Computed values

the reaction Rh(CH2CHCHCH2)(Cp)* + O* → Rh(cyclo[CCHCHCHCH])(CH2CHCHCH2)* + OH* on Rh(111) precovered with 10.2 O per nm², 1.57 nm² cell by optB88-vdW//rev-vdW-DF2 (remark: the same calculation in rev-vdW-DF2 missed its lab check on clean surfaces' barriers; an adsorbate's ring lies on the surface, and has nearly left its metal; the barrier may be too high, as the path starts above the reactants' lowest state) -> activation barrier from the separately adsorbed reactants 1.50 eV
neutral aqueous hydrolysis of AlCl2(H2O)–NHAl(OH)2(H2O) (a cluster mimicking AlN) at the Al–N bond, extra explicit H2O: 3, medium: pure water, reaction: hydrolysis by r²SCAN-D4/SMD//B3LYP-D4 (remark: this method missed its lab check; includes the metal's uptake of water; the metal may hold too few waters; forms with a further bridge, which can be much lower, were left out) -> Gibbs energy of the reactant complex relative to the separated reactants (25 °C) -25.5 kJ/mol, Gibbs energy of the transition state relative to the separated reactants (Al-N breaks and H transfer, 25 °C) 32.1 kJ/mol, Gibbs energy of the product complex relative to the separated reactants (25 °C) -77.6 kJ/mol
zirconium silicate (ZrSiO4) (space group I41/amd), complex of hydrogen in an interstitial position and an oxygen vacancy, charge -2, spin 1/2, about C1 symmetry, nucleus: Zr with 1 H at 2.02 Å and 7 O at 2.11 to 2.33 Å, 3.15 Å from the atom with the most spin by DD-PBE0 on HSE06 geometries (remark: not checked against measurements) -> quadrupole coupling eQVzz/h of ⁹¹Zr 22.5 MHz
product complex (PC) for ReF6 + H2O2 → Re(OOH)F5 + HF (protolysis, gas phase), 2S+1 = 2 by ωB97X-D3(BJ) -> entropy at 298 K and 1 bar relative to the separated reactants -163.0 J/(mol K), F-H distance (additional bond between the two reactants) 1.60 Å, F-H Mayer bond order (additional bond between the two reactants) 0.13, total Hirshfeld charge on the first reactant's atoms -0.22 e, net spin population on the first reactant's atoms 0.97